Computed values

r2SCAN+SOC run on WMoGe4 (space group P4/mmm, No. 123), (1 1 0) face, t_film = 11.7 Å finished: workfunction = 4.31 eV
GAM run on Ba2PtAuAl4, (010)-oriented film, ≈8-Å-thick layer with the outermost Al substituted by Ga, indices in the ordered crystal's lattice basis finished: workfunction = 3.53 eV